Calculations on monoclinic Ca$_2$CrNbO$_6$ in No. 14 with r²SCAN+U yield a mass density of 4.63 g cm⁻³ and a decomposition energy ΔE$_d$ (compound minus competing phases) of 32 meV per atom.
Calculations on monoclinic CsUO$_3$Cl in No. 12 with r²SCAN yield a mass density of 5.27 g cm⁻³, a decomposition energy ΔE$_d$ (compound minus competing phases) of 11 meV per atom and an atomization energy per atom of 5.58 eV per atom.
Calculations on cubic BiRhTe in No. 198 with r²SCAN yield a mass density of 10.30 g cm⁻³, a decomposition energy ΔE$_d$ (compound minus competing phases) of -75 meV per atom and an atomization energy per atom of 3.75 eV per atom. As measured, BiRhTe (pyrite type) has a density of 10.61 g/cm³ (298 K, X-ray density).
Calculations on hexagonal Na$_6$MgSe$_4$ in No. 186 with r²SCAN yield a mass density of 2.88 g cm⁻³, a decomposition energy ΔE$_d$ (compound minus competing phases) of -2 meV per atom and an atomization energy per atom of 2.98 eV per atom.
With GGA-PBE, we obtain for orthorhombic GdCr$_2$B$_6$ in No. 71 a mass density of 6.53 g cm⁻³, a decomposition energy ΔE$_d$ (compound minus competing phases) of -5 meV per atom, an atomization energy per atom of 6.07 eV per atom and a N(E$_F$) of 0.44 per eV per atom.
With r²SCAN, we obtain for hexagonal BaMg$_3$Zn$_2$ in No. 191 a mass density of 3.75 g cm⁻³, a decomposition energy ΔE$_d$ (compound minus competing phases) of 21 meV per atom, an atomization energy per atom of 1.82 eV per atom and a N(E$_F$) of 0.61 per eV per atom.
With GGA-PBE, we obtain for cubic Si$_3$(BO$_3$)$_4$ in No. 215 a mass density of 1.50 g cm⁻³, a decomposition energy ΔE$_d$ (compound minus competing phases) of 61 meV per atom and an atomization energy per atom of 6.51 eV per atom.
Calculations on LiAlTe2 in Pna21 with r²SCAN+rVV10 yield a mass density of 4.03 g cm⁻³, a decomposition energy ΔE$_d$ (compound minus competing phases) of -52 meV per atom and an atomization energy per atom of 3.42 eV per atom.